Simulation summary

* thermal ALD of TiSi2 on Si/Ti-terminated C54-TiSi2(131) (axes a < b < c) from Ti(CH3)Cl3, then SiH2I2, doses: 10 Pa for 2 s then 100 Pa for 10 s, with 5 s purges: a mean-field microkinetic model on r²SCAN+rVV10//rev-vdW-DF2 (worse than guessing on published processes) (remark: this model missed its lab check; growth from the precursor alone may be false; the model has no sink for the precursor's carbon, so any that stays limits growth; saturation is unsure, as dense layers rebuild the surface; no growth of TiSi2, with solid C favoured; that may be false, as this functional puts deposition too far uphill; the outcome rests on a by-product's vapour pressure, which is very unsure) net per-cycle Si growth at 200 °C 0.00 atoms/nm², net per-cycle Ti growth at 200 °C 0.00 atoms/nm²
* a-Ga-Zn-O (cation ratio Ga:Zn = 1:5), O atom (bonded to 4 Zn at 1.90 to 1.98 Å), pristine, quenched model 4: LAK on r²SCAN geometries (remark: such values missed their lab check; a learned potential made the glass) ¹⁷O QCC (C_Q) -1.71 MHz
* reaction TaCp2(NH)* → TaCp(NH)* + (Cp)* on N-terminated ε-TaN(10-11): r²SCAN+rVV10//rev-vdW-DF2 (remark: this method puts whole depositions too far uphill) ΔEr (each adsorbed species calculated separately) -0.65 eV
* amorphous InGaZnO4 surface at a coverage of 6.9 OH per nm², surface Ga atom (bonded to 4 O, and to N of the adsorbate; 0.9 Å below the adsorbate-free surface's top heavy atom) beside the adsorbed product of the step O-W(NtBu)2(NMe2)* + H2O → O-W(NtBu)2(OH)* + HNMe2 (earlier: W(NtBu)2(NMe2)2 binds at O-H and loses NMe2 as HNMe2), coverage 0.86 × 10¹⁴ cm⁻²: r²SCAN on r²SCAN+rVV10 geometries (remark: one small patch, and a learned potential made the glass; the surface is metastable, as it has a lower form; the product may have lower forms) ground-state QTAIM charge of Ga 1.88 e, Bader charge of Ga with the core hole (hole charge included) 2.23 e
* adsorbate-free GaSb(110), reaction Bi (adatom) + Sb (top layer) → Bi (top layer) + Sb (adatom) (incorporation of an adatom), in-plane supercell area 1.58 nm²: RPBE//r²SCAN+rVV10 (remark: not checked against measurements) incorporation energy, with negative values meaning that incorporation is favored 0.21 eV
* O vacancy with added H near the interface of amorphous Al2O3 on β-Ga2O3(-201), 5.0 Å from interface 1 on the amorphous Al2O3 side: HSE06 hybrid DFT (remark: one site in one model; the passivant doesn't stay bonded at the defect) net spin polarization N↑ − N↓ in charge state +3 0.00 Bohr magnetons, nearest-neighbour distance of the H atom (H–O), q = +3 0.987 Å, atomic charge of H in the intrinsic atomic orbital basis, charge state +3 0.38 e
* CaF2 (111), reaction Ca(Me2amd)* + F* + H(Me2amd)(g) → Ca(Me2amd)2* + HF(g) (Me2amd = N,N'-dimethylacetamidinate) at a top Ca atom (originally bonded to 7 F), 1.52 nm² slab cell: RPBE//r²SCAN+rVV10 (remark: not checked against measurements; a state may be metastable) ligand-uptake reaction energy 2.11 eV
* monoclinic ZrO2 (P21/c), monoclinic baddeleyite phase, a < b < c, β = 99°, [010] tension, all other stress components relaxed: RPBE σ_true at 1% tensile strain 2.31 GPa, σ_true at 2.5% tensile strain 5.72 GPa, σ_true at 3.8% tensile strain 8.49 GPa, σ_true at 4.4% tensile strain 9.80 GPa, σ_true at 5% tensile strain 11.1 GPa, σ_true at 6.2% tensile strain 13.1 GPa
* (101) surface of α-cristobalite SiO2 with 4.9 Q³ silanols per nm², reaction O-Sn(NMe2)3* + H2S → O-Sn(NMe2)2(SH)* + HNMe2 (co-reactant's ligand exchange; following O-H* + Sn(NMe2)4 → O-Sn(NMe2)3* + HNMe2; the grafted Sn is bonded to one O of the surface), A_cell = 1.63 nm²: r²SCAN+rVV10 post-step minus pre-step surface dipole moment per cell (outward positive, any released gas excluded) -0.18 e Å
* monoclinic HfO2 (P21/c), Nb_Hf–V_O complex, charge -3, spin 1, on the O site with 3 Hf at a mean 2.08 Å, about C1 symmetry, nucleus: Hf with 6 O at 2.11 to 2.46 Å and 1 Nb at 2.78 Å, 2.78 Å from the atom with the most spin: PBEsol on HSE06 geometries (remark: the ground state is unsure) N↑ − N↓ in the atom's Voronoi cell 0.111 electrons
* amorphous InGaZnO_x (In/Ga/Zn molar ratio 2/1/2), O atom (bonded to 1 In, 1 Ga and 1 Zn; 3.73 Å from the defect) at an O vacancy (charge +2; the missing O was bonded to 1 In, 1 Ga and 2 Zn; nearest metals Ga at 2.1 Å, Zn at 2.4 Å, In at 2.6 Å, Zn at 2.8 Å and In at 3.1 Å): LAK on r²SCAN geometries (remark: such values missed their lab check; a learned potential made the glass; includes a lasting rearrangement of the glass; the sign means little, as η is near 1) ¹⁷O QCC (C_Q) -4.08 MHz
* BAs (F-43m) with C on 6.25% of the As sites (2.3×10²¹ cm⁻³), periodic array of neutral dopants, at the undoped r2SCAN lattice, no spin-orbit coupling: r2SCAN meta-GGA (remark: not checked against measurements) valence band maximum relative to the Fermi level 0.569 eV, εc − εF 1.942 eV
* a Si dangling bond (backed by three N) with added H near the interface of Si3N4 on GaN(1-100), 5.0 Å into the amorphous Si3N4 from interface 2: HISS (remark: one site in one model; a lower structure may be missing; a form with H as a separate proton is probably lower; not checked against measurements) reaction energy ΔE of passivation by atom exchange with H2 molecules, for a Fermi level in the middle of the GaN band gap (ΔE < 0 if exothermic) 0.23 eV
* amorphous In-Ga-Zn oxide (In:Ga:Zn = 2:1:1), Zn atom (bonded to 4 O; 3.43 Å from the defect) at an O vacancy holding one H (charge -1; as H on metal; the missing O was bonded to 1 In, 1 Ga and 1 Zn; nearest metals Zn at 1.5 Å, Ga at 1.8 Å, In at 2.0 Å, Ga at 2.7 Å and Zn at 3.5 Å): r2SCAN meta-GGA (remark: such values missed their lab check; a learned potential made the glass; the structure isn't a minimum in HSE06; it may ionize in a larger cell; metals trap two of the electrons, and in HSE06 such forms are almost never as stable as charge +1) zinc-67 quadrupolar coupling C_Q -21.7 MHz, ηQ 0.50
* gaseous Ga(NH2)(NHtBu)2, name: amidobis(tert-butylamido)gallium: PBE0-D3(BJ)//ωB97X-D3(BJ) (remark: not checked against measurements; the ion is at best metastable) adiabatic electron affinity (EA_a) -0.05 eV, VDE (anion) 1.03 eV
* amorphous In-Ga-Zn oxide (In:Ga:Zn = 1:4:1), In atom (bonded to 6 O; 3.79 Å from the defect) at an O vacancy holding one H (charge +1; as H on metal; the missing O was bonded to 2 Ga; nearest metals Ga at 1.8 Å, Ga at 2.4 Å, Zn at 2.7 Å, Ga at 2.9 Å and Zn at 3.0 Å): r2SCAN meta-GGA (remark: not checked against measurements; a learned potential made the glass; without the cell's charged background, about 0.2 eV higher per unit of positive charge; with the core hole its sign may differ) initial-state chemical shift of the In 1s binding energy from its mean in the defect-free film -0.30 eV, In 1s binding energy shift without final-state effects, relative to the same atom in the absence of the defect 0.01 eV
* the gas-phase dissociative ionization e⁻ + Ti(CH2tBu)Cl3 → TiCl3⁺ + CH2tBu + 2 e⁻: r²SCAN-D4//ωB97X-D3(BJ) (remark: not checked against measurements) thermodynamic energy threshold E_thr at 0 K 10.86 eV
* clean Si0.5Ge0.5(100)-p(2×2) with buckled dimers, surface Si atom (bonded to 3 Ge, and to Cl of the adsorbate; 0.5 Å below the adsorbate-free surface's top heavy atom) beside reacted BCl3 (split into BCl2 (on Ge) and Cl (on Si)), coverage 0.82 × 10¹⁴ cm⁻²: r²SCAN+rVV10 (remark: one random arrangement of the alloy; other products may be lower) smallest bonded Si–Ge distance 2.39 Å, maximum Si–Ge bond length 2.46 Å, interatomic distance of the Si-Cl bond (substrate to adsorbate) 2.08 Å
* an extra Mo atom in amorphous Y2Si2O7, charge +5, Fermi level at mid-gap, mean over cells' lowest sites: HSE06 on r²SCAN geometries (remark: not checked against measurements; a learned potential made the glass) formation energy with μ_Mo set to the energy of an isolated Mo atom -1.31 eV
* near-interface N_O in an a-Al2O3/a-InGa3Zn2O8 stack, d = 2.5 Å from interface 1 into a-InGa3Zn2O8, first shell 2 Ga / 2 Zn: HSE06 hybrid DFT (remark: one site in one model; a metastable level; the glass itself may hold the carrier; includes a wider rearrangement of the stack; not converged with the cell's size; an unsure charge correction; this method missed its lab check) Fermi level above the amorphous InGa3Zn2O8 VBM at which charge states +2 and +1 have equal formation energy 2.47 eV, (+2/+1) charge transition level below the CBM of amorphous InGa3Zn2O8 0.39 eV, Fermi level above the amorphous Al2O3 VBM at which charge states +2 and +1 have equal formation energy 2.23 eV, (+2/+1) charge transition level below the CBM of amorphous Al2O3 3.21 eV
* amorphous In-Ga-Zn oxide (In:Ga:Zn = 3:2:1), O atom (bonded to 1 In and 2 Ga; 2.65 Å from the defect) at an O vacancy holding one H (charge -1; as H on metal; the missing O was bonded to 1 In and 2 Ga; nearest metals Ga at 1.8 Å, In at 2.4 Å, Ga at 2.8 Å, In at 3.4 Å and Ga at 3.5 Å): HSE06 on r²SCAN geometries (remark: such values missed their lab check; a learned potential made the glass; it may ionize in a larger cell; metals trap two of the electrons, and in HSE06 such forms are almost never as stable as charge +1) ¹⁷O QCC (C_Q) 5.69 MHz
* the third transition state in the aqueous cleavage of the Ge-O bond of Ge(GeH3)(OH)2-OGeH3 (a cluster model of germanium's native oxide) by HF with H3O⁺, 3 further explicit waters, etchant at 1 mol/L, its parts already together, associative path; at this point: Ge-O breaks: B3LYP-D4/C-PCM Ge–O distance to the leaving group 2.994 Å, magnitude of the unstable-mode frequency 72 cm^-1
* CO(ads) on RuAl(110), mixed Al–Ru termination, slab cell with a surface area of 1.01 nm²: rev-vdW-DF2 Φ at 7.9 adsorbates per nm² 6.47 eV, layer-averaged Bader charge of the adsorbates at a surface density of 7.9 nm⁻² -0.24 e, Φ at 8.9 adsorbates per nm² 6.46 eV, layer-averaged Bader charge of the adsorbates at a surface density of 8.9 nm⁻² -0.26 e, Φ at 9.9 adsorbates per nm² 6.41 eV, layer-averaged Bader charge of the adsorbates at a surface density of 9.9 nm⁻² -0.27 e
* N/NiSi(010) (coverage 7.1 atoms nm⁻², clean starting surface, Pnma cell with b shortest), 1.13 nm² slab cell: rev-vdW-DF2//r²SCAN+rVV10 (remark: a rebuilt layer, which a real surface needn't reach; the starting surface has a lower form) work function 4.92 eV, ΔWF vs. unmodified surface 0.05 eV